DFT results

DFT-PBEsol run on CuPt-ordered InAs0.5Sb0.5 finished: ρ = 5.634 g cm⁻³, average nearest-neighbor distance = 2.686 Å, a-axis length = 4.460 Å, c-axis lattice parameter = 21.88 Å, average of the 4 shortest interatomic distances from the In site = 2.734 Å
DFT (r2SCAN) run on ThO2 [I41/amd] finished: ρ = 7.385 g cm⁻³, average nearest-neighbor distance = 2.303 Å, a-axis length = 4.401 Å, c-axis lattice parameter = 12.26 Å, min. NN distance for Th = 2.303 Å [expt.: ThO2 (Fm-3m): density 9.8 g/cm³]
r2SCAN+D3(BJ) run on BiGaSb2Te6 [#160] finished: ρ = 6.744 g cm⁻³, average nearest-neighbor distance = 2.978 Å, a-axis length = 4.238 Å, c-axis lattice parameter = 61.16 Å, average of the 6 shortest interatomic distances from the Ga site = 2.914 Å
DFT-PBE run on In10P8SbAs [#6] finished: ρ = 4.770 g cm⁻³, average nearest-neighbor distance = 2.594 Å, a-axis length = 7.414 Å, b-axis lattice constant = 4.272 Å, c-axis lattice parameter = 17.68 Å, β (conventional cell) = 98.06 deg
r2SCAN+rVV10 run on ordered Sn0.5Ge0.5O [#107] finished: ρ = 6.008 g cm⁻³, average nearest-neighbor distance = 2.096 Å, a-axis length = 5.199 Å, c-axis lattice parameter = 18.27 Å
DFT-PBEsol run on TiNbCrN3 [#164], ordered P-3m1 structure with 33% unlike-atom pairs finished: ρ = 6.916 g cm⁻³, average nearest-neighbor distance = 2.087 Å, a-axis length = 3.011 Å, c-axis lattice parameter = 14.36 Å
DFT-PBEsol run on K3CoF6 [Fm-3m], +1.5% biaxial strain in the (001) plane finished: ρ = 2.837 g cm⁻³, average nearest-neighbor distance = 2.206 Å, minimum distance from Co to its nearest neighbors = 1.889 Å, maximum first-shell Co–neighbour separation r_max = 1.933 Å, out-of-plane strain normal to (001) = -0.756 % [expt.: unstrained K3CoF6 (cubic, Fm-3m): density 3.11 g/cm³]
DFT-PBEsol run on PtHg3Se3Te [#123] finished: ρ = 10.79 g cm⁻³, average nearest-neighbor distance = 2.794 Å, a-axis length = 5.657 Å, c-axis lattice parameter = 5.588 Å, average of the 6 shortest interatomic distances from the Hg site = 2.817 Å
DFT-PBE run on diamond (C), uniaxial strain ε = -3% along [001] finished: ρ = 3.587 g cm⁻³, average nearest-neighbor distance = 1.535 Å, minimum distance from C to its nearest neighbors = 1.535 Å, maximum first-shell C–neighbour separation r_max = 1.535 Å, mean lateral strain ε_lat = 0.371 % [expt.: unstrained C (diamond, Fd-3m): density 3.51 g/cm³ (type IIa)]
DFT-PBE run on BaSr2PAs [#99] finished: ρ = 3.323 g cm⁻³, average nearest-neighbor distance = 2.997 Å, a-axis length = 5.345 Å, c-axis lattice parameter = 7.318 Å, average of the 4 shortest interatomic distances from the Sr site = 3.077 Å
PBE+D3(BJ) run on rock-salt HgS [Fm-3m] finished: ρ = 9.366 g cm⁻³, average nearest-neighbor distance = 2.742 Å, a-axis length = 5.485 Å, min. NN distance for Hg = 2.742 Å [expt.: HgS (phase not stated): density 7.73 g/cm³]
DFT-PBE run on HfV2O6 [C222] finished: ρ = 3.353 g cm⁻³, average nearest-neighbor distance = 1.799 Å, a-axis length = 5.646 Å, b-axis lattice constant = 10.30 Å, c-axis lattice parameter = 6.411 Å, average of the 4 shortest interatomic distances from the V site = 1.780 Å
DFT-PBE run on ordered Zr0.75Ti0.25O2 [#121] finished: ρ = 5.494 g cm⁻³, average nearest-neighbor distance = 1.991 Å, a-axis length = 5.073 Å, c-axis lattice parameter = 10.56 Å, average of the 4 shortest interatomic distances from the Ti site = 1.863 Å
DFT-PBE run on Ga4Ge3 [#12] finished: ρ = 5.846 g cm⁻³, average nearest-neighbor distance = 2.739 Å, a-axis length = 12.03 Å, b-axis lattice constant = 4.123 Å, c-axis lattice parameter = 6.407 Å, β (conventional cell) = 117.3 deg
DFT-PBEsol run on ordered In0.2Sc0.8N [#166] finished: ρ = 5.305 g cm⁻³, average nearest-neighbor distance = 2.241 Å, a-axis length = 3.193 Å, c-axis lattice parameter = 38.78 Å, average of the 6 shortest interatomic distances from the In site = 2.298 Å
DFT-PBE run on PbMgO2 [#129] finished: ρ = 7.119 g cm⁻³, average nearest-neighbor distance = 2.195 Å, a-axis length = 3.209 Å, average of the 5 shortest interatomic distances from the Pb site = 2.385 Å